First-principles data

Calculations on the reaction [C6H6N]* + Hf(NMe2)4 → NMe2* + [C6H6N]Hf(NMe2)3 (Hf(NMe2)4 = tetrakis(dimethylamido)hafnium) at a full inhibitor layer of aniline (bound by aniline → C6H6N* + ½ H2; 4.5 per nm²) on clean TiN(100) surface (1.78 nm² cell, gas at 10 Pa) with transition-state theory on r2SCAN+rVV10 (remark: not checked against measurements; from a constrained structure, not a true saddle; its electronic state is in doubt; with estimated vibrations) yield a log10 of the prefactor of the reaction from the adsorbed state in s⁻¹ (250 °C) of 7.8 and a log10 of the rate constant of the reaction from the adsorbed state in s⁻¹ (250 °C) of -30.3.

Calculations on the reaction O-H* + HfCp2Me2 → O-Hf(C5H5)Me2* + CpH (HfCp2Me2 = bis(cyclopentadienyl)dimethylhafnium) at a full inhibitor layer of trimethoxy(propyl)silane (bound by Si(nPr)(OMe)3 + H* → SiC5H13O2* + CH4O; 2.5 per nm²), less one molecule per cell, on amorphous HfO$_2$ with 6.7 OH per 100 Å² of surface (1.19 nm² cell, gas at 10 Pa) with transition-state theory on r2SCAN+rVV10 (remark: not checked against measurements; from a constrained structure, not a true saddle; one patch of a glass that a learned potential made; with estimated vibrations) yield a log10 of the prefactor of the reaction from the adsorbed state in s⁻¹ (250 °C) of 11.3 and a log10 of the rate constant of the reaction from the adsorbed state in s⁻¹ (250 °C) of -16.4.

With transition-state theory on r2SCAN+rVV10, we obtain for the reaction MoO2Br2 → MoO2Br* + Br* (opening one of the surface's Si-Si bonds) on Si(100)-(2×1):H with one H per dimer atom (1.18 nm² cell, gas at 10 Pa) (remark: this method missed its lab check on sticking probabilities; a lower path may exist; with estimated vibrations) a log10 of the prefactor of the reaction from the adsorbed state in s⁻¹ (250 °C) of 12.2 and a log10 of the rate constant of the reaction from the adsorbed state in s⁻¹ (250 °C) of -5.5.

Calculations on the reaction Mo(CO)6 → Mo(CO)5* + CO at a full inhibitor layer of aniline (bound by aniline + OH* → C6H6N* + H2O; 4.5 per nm²) on amorphous Al$_2$O$_3$ with 7.2 OH per 100 Å² of surface (1.11 nm² cell, gas at 10 Pa) with transition-state theory on r2SCAN+rVV10 (remark: not checked against measurements; from a constrained structure, not a true saddle; one patch of a glass that a learned potential made; the slab has a lower form; with estimated vibrations) yield a log10 of the prefactor of the reaction from the adsorbed state in s⁻¹ (250 °C) of 12.3 and a log10 of the rate constant of the reaction from the adsorbed state in s⁻¹ (250 °C) of -60.8.

Calculations on the reaction [C4H12NSi]* + Ru(C6H6)(chd) → [C4H12NSi]Ru(C6H6)* + chd (Ru(C6H6)(chd) = (benzene)(1,3-cyclohexadiene)ruthenium) at a full inhibitor layer of bis(dimethylamino)dimethylsilane (bound by SiMe2(NMe2)2 + H* → SiC4H12N* + C2H7N; 2.1 per nm²) on amorphous SiO$_2$ with 4.1 OH per 100 Å² of surface (1.45 nm² cell, gas at 10 Pa) with transition-state theory on r2SCAN+rVV10 (remark: not checked against measurements; from a constrained structure, not a true saddle; one patch of a glass that a learned potential made; the slab has a lower form; the true top may be higher; with estimated vibrations) yield a log10 of the prefactor of the reaction from the adsorbed state in s⁻¹ (250 °C) of 12.5 and a log10 of the rate constant of the reaction from the adsorbed state in s⁻¹ (250 °C) of -18.6.

Calculations on the reaction Ru(dmbd)(CO)2* + H2 → RuH(CO)2(dmbd·H)* on β-Si3N4(0001) with 6.0 OH and 6.0 NH per nm², carrying the product of Ru(dmbd)(CO)3 → Ru(dmbd)(CO)2* + CO (1.50 nm² cell, gas at 10 Pa) with transition-state theory on r2SCAN+rVV10 (remark: not checked against measurements; a lower path may exist; the saddle may be that of another motion; the slab has a lower form) yield a log10 of the prefactor of the reaction from the adsorbed state in s⁻¹ (250 °C) of 13.7 and a log10 of the rate constant of the reaction from the adsorbed state in s⁻¹ (250 °C) of 5.3.

With transition-state theory on r2SCAN+rVV10, we obtain for the reaction AlEt3 → AlEt2* + Et* (AlEt3 = triethylaluminium) at a full inhibitor layer of butanethiol (bound by BuSH → C4H9S* + ½ H2; 5.9 per nm²) on clean Mo(110) surface (1.54 nm² cell, gas at 10 Pa) (remark: not checked against measurements; a higher saddle may lie on the way; an unconfirmed saddle; the inhibitors move aside, over an unknown barrier; with estimated vibrations) a log10 of the prefactor of the reaction from the adsorbed state in s⁻¹ (250 °C) of 10.7 and a log10 of the rate constant of the reaction from the adsorbed state in s⁻¹ (250 °C) of -18.5.

Calculations on the reaction HfCp(NMe2)3 → Hf(C5H5)(NMe2)2* + NMe2* (HfCp(NMe2)3 = (cyclopentadienyl)tris(dimethylamido)hafnium) on H-covered Ru(0001) (1 ML, fcc sites) (1.01 nm² cell, gas at 10 Pa) with transition-state theory on r2SCAN+rVV10 (remark: this method missed its lab check on sticking probabilities; a lower path may exist; a lower, reacted state exists; another reaction may be faster; crowded by its periodic images; with estimated vibrations) yield a log10 of the prefactor of the reaction from the adsorbed state in s⁻¹ (250 °C) of 13.3 and a log10 of the rate constant of the reaction from the adsorbed state in s⁻¹ (250 °C) of -6.4.

With transition-state theory on r2SCAN+rVV10, we obtain for the reaction [C2H5O]* + Hf(OtBu)4 → OtBu* + [C2H5O]Hf(OtBu)3 (Hf(OtBu)4 = tetrakis(tert-butoxo)hafnium) at a full inhibitor layer of ethanol (bound by EtOH → C2H5O* + ½ H2; 6.7 per nm²), less one molecule per cell, on bare W(110) (1.48 nm² cell, gas at 10 Pa) (remark: not checked against measurements; from a constrained structure, not a true saddle; the reference layer relaxed to a lower form; with estimated vibrations) a log10 of the prefactor of the reaction from the adsorbed state in s⁻¹ (250 °C) of 9.7 and a log10 of the rate constant of the reaction from the adsorbed state in s⁻¹ (250 °C) of -35.9.